Computed values

We ran SOGGA on the ordered TiTa0.5Nb1.5(010) surface (P-1) (16.0 Å film) (remark: doubtful: it includes the strain energy of another functional's geometry) and found that its surface energy σ is 2.49 J/m².